When monoclinic MoTa₂W₅ (space group Pm) is calculated with HSE06, the cell volume per atom is 16.2 A^3/atom.